DFT results

crystal & space group & case & method & remark & result \\
\hline
ZrRuAl & Cmcm & - & optB88-vdW & doubtful: it includes the strain energy of another functional's geometry & E$_{form}$ -0.64 eV atom⁻¹ \\
ordered Zr$_{0.5}$Ti$_{0.5}$Pd$_3$ & P6$_3$/mmc & - & HISS & - & calculated energy band gap 0.00 eV \\
D022 NbPd3 & I4/mmm & - & rVV10 & - & DOS within ~0.4 eV of E$_F$ 0.518 states/eV per atom \\
Ti$_2$ZrMoSe$_8$ & C2/m & 2D sheet, 1-layer & r2SCAN+rVV10 & - & energy of cleavage 0.35 J/m² \\
Hf$_2$PdSb$_3$ & P-4m2 & zinc-for-palladium substitution (Zn$_{Pd}$), substituted fraction x = 1/4 & PET-OMat-S (machine-learned potential) & - & ΔE$_{sub}$ 0.67 eV \\
(11-20)-oriented LaCrAs$_2$ surface & R-3m & 6.0 Å thick film & PBEsol & - & DOS within ~0.2 eV of E$_F$ 0.625 states/eV per atom; degree of spin polarisation around E$_F$ 57.28 %; largest atomic spin magnetic moment 2.947 Bohr magnetons \\
Li$_2$FeAlO$_4$ & Pmn2$_1$ & neutral iron on the aluminum site (Fe$_{Al}$), 32-atom simulation cell, with respect to the elemental phases & r2SCAN & doubtful: it includes the strain energy of another functional's geometry & formation energy 4.67 eV \\
GdPd2O4 & I41/a & - & HISS & - & largest atomic spin magnetic moment 6.940 Bohr magnetons \\
1T-titanium disulfide & P-3m1 & germanium-for-titanium substitution (Ge$_{Ti}$), substituted fraction x = 1/9 & LDA & doubtful: it includes the strain energy of another functional's geometry & ΔE$_{sub}$ 4.05 eV \\
Pb$_2$O$_3$ (lead sesquioxide) & Pnma & (001) face, 8.8 Å thick film & HISS & - & ionisation energy 5.98 eV \\
(11-20)-oriented RhNiSi$_4$ surface & R-3m & 3.9 Å thick film & HSE06 & doubtful: it includes the strain energy of another functional's geometry & surface energy γ 1.36 J/m² \\
Ga$_2$AlPSb$_2$ & I-4m2 & selenium-for-antimony substitution (Se$_{Sb}$), substituted fraction x = 1/10 & MS1 & - & calculated largest eigenvalue gap in the neighborhood of the Fermi level 0.814 eV; calculated E$_{gap}$ (HOMO-LUMO) 0.000 eV \\